Computed values

According to DFT-r2SCAN, rhombohedral Sc4Ir2Pt (10-11) (space group R-3m, #166) (t_film = 3.8 Å) has a surface energy γ of 1.61 J m⁻².
At the DFT (LDA) level, hexagonal NpPd3 (0001) (space group P63/mmc, #194) (t_film = 21.3 Å) shows a D(E) averaged from about 0.2 eV below to about 0.2 eV above EF of 2.987 states/eV per atom, a spin polarisation in the vicinity of the Fermi level of 93.08 % and a maximum site-projected spin moment of 3.412 μ_B.